Calculated properties

1. Sb2B2P3As (space group P3m1), on the lattice of Al2B2P3As: HSE06 electronic density of states near the Fermi level (within about 0.2 eV) 0.275 states/eV per atom
2. TaS2 (space group R-3m): MGGAC electronic density of states near the Fermi level (within about 0.2 eV) 0.500 states/eV per atom, Fermi velocity averaged over the Fermi surface 5.328 10⁵ m/s
3. SrMgPt4Sn2 (space group R-3m), +0.5% uniaxial strain along [0001]: r2SCAN mean atomic volume 20.3 Å³/atom
4. Ge6SSeTe4 (space group P-3m1): LC-ωPBE theoretical direct band gap 3.845 eV